Task: estimate the ωB97M-V/SMD//B3LYP-D4 with 12 explicit outer waters result for the reaction of [Cu(H2O)6]²⁺ with C5H7O2⁻ in water to give [Cu(C5H7O2)(H2O)4]⁺ and 2 H2O (ligand, in any protonation state: acetylacetonate) (remark: this method missed its lab check; the method's mean absolute error on like measurements is 1.8 log units).
Answer: decadic logarithm of the complexation constant at 25 °C 11.8 and standard reaction Gibbs energy at 25 °C -67.6 kJ mol⁻¹

Task: estimate the PBE0-D3(BJ)//ωB97X-D3(BJ) result for the gas-phase dissociative ionization e⁻ + Rh(OH) → Rh⁺ + OH + 2 e⁻ (remark: not checked against measurements; an atom's spin-orbit lowering may be too small).
Answer: thermochemical threshold at 0 K 10.44 eV

Q: What does r2SCAN+rVV10 give for the reaction H* + H* → H2(g) (recombinative desorption) at two top atoms that surface each other across a trough (Si-H and Si-H) on H-terminated Si(110) (lateral cell area of 1.25 nm²) (remark: this method missed its lab check on barriers)?
A: The E_a is 2.37 eV and the reverse barrier from the adsorbed products is 0.11 eV.

Task: estimate the r2SCAN + Landauer transport result for O at the Σ5 (310)[001] symmetric tilt boundary in body-centred cubic Mo (interstitially segregated, 3.19 solute atoms per square nanometre) (remark: this method missed its lab check on pure metals' clean boundaries; may not be converged).
Answer: ΔRA relative to the clean boundary 0.347 fΩ m², specific resistance 1.01 fΩ m², average probability of electron reflection 55.5 % and G/A (Landauer) 0.5473 ×10¹⁵ S/m²

Task: estimate the LAK on r2SCAN geometries result for an O atom (bonded to 2 In and 2 Ga; 2.99 Å from the defect) at an O vacancy (charge +2; the missing O was bonded to 3 In; nearest metals In at 2.3 Å, In at 2.6 Å, In at 2.7 Å, Ga at 2.8 Å and Ga at 3.1 Å) in a-InGaZnO4 cooled at a rate of 3 × 10¹² K/s (remark: such values missed their lab check; a learned potential made the glass).
Answer: ¹⁷O NMR quadrupolar coupling parameter C_Q 4.63 MHz

Q: What does r2SCAN-D4/SMD//B3LYP-D4 give for the aqueous cleavage of the Si-C bond of SiF-CH2 at a corner of the cage Si4(CH2)6, whose other corners bear H (a cluster model of SiC) by water (model with 3 extra explicit waters, reacting associatively in pure water) (remark: this method missed its lab check; in ωB97M-V/SMD it lies below a neighboring minimum, so is no barrier from that side)?
A: The ΔG(TS2, 2 H transfers) vs. separated reactants at 25 °C is 132.9 kJ mol⁻¹.

Task: estimate the r2SCAN on r2SCAN+rVV10 geometries result for reacted O3 (split into O2 (on Ir) and O (on Ir)) on bare Ir(111) (coverage 0.98 per nm²) (remark: other products may be lower).
Answer: adsorbate-modified work function 5.85 eV

Task: estimate the PBE0-D3(BJ)//ωB97X-D3(BJ) (ωB97X-V for some structures) result for the exchange reaction MoCl4(g) + SiH2Cl2(g) → MoHCl3(g) + SiHCl3(g) (remark: not checked against measurements).
Answer: enthalpic barrier at 298 K from infinitely separated reactants along the triplet reaction path 76.5 kJ mol⁻¹

Task: estimate the RPBE on r2SCAN geometries result for Ru substituting for N (Ru_N) in divanadium nitride (V2N) [P-31m] (lowest-energy inequivalent site, rich limits bounded by the elemental phases or spontaneous vacancy formation, competing compounds not considered) (remark: not checked against measurements).
Answer: Ru impurity formation energy in the V-rich limit, referenced to bulk Ru 3.27 eV and Ru impurity formation energy in the N-rich limit, referenced to bulk Ru 5.82 eV

Q: What does DFT-HSE06 give for F_i diffusion in ferroelectric orthorhombic hafnium dioxide (path: the lowest for long-range travel along one line, charge -1) (remark: not checked against measurements)?
A: The ΔP_min, lowest principal value of the transition-state elastic dipole tensor less the orientational average of the ground-state one (P > 0 for expansion) is -9.0 eV, the intermediate principal value of the saddle-point elastic dipole tensor relative to the orientation-averaged ground state (positive = expansive) is -1.1 eV and the largest principal value of the saddle-point elastic dipole tensor relative to the orientationally averaged ground-state dipole tensor (positive for lattice expansion) is 10.9 eV.

Q: What does ωB97M-V/C-PCM//B3LYP-D4 give for Ge-H cleavage in GeH(GeH3)2-H by F⁻ (Ge cluster model, aqueous) (1 further explicit water, etchant at 1 mol/L, direct path with no adduct) (remark: this method missed its lab check; with so few waters the separated reactants lie too high, so the etchant seems too reactive; ωB97M-V's barriers for Ge and SiGe are far above those from measured etch rates)?
A: The ΔG‡ at 25 °C (maximum rise in G from the reactants or any prior minimum) is 162.4 kJ mol⁻¹ and the lg(k/s⁻¹) per bond from Eyring theory at 25 °C and c(etchant) = 1 mol/L is -15.7.

Q: What does r2SCAN+rVV10//rev-vdW-DF2 give for *Ni(PF3)4 → *Ni(PF3)3 + *PF3 on the Si-terminated (111) facet of NiSi2 (remark: the same calculation in rev-vdW-DF2 missed its lab check; only an estimate, as no saddle converged)?
A: The barrier height from the adsorbed reactant to the transition state is 1.50 eV and the E_TS − E(gas-phase reactant) is 0.92 eV.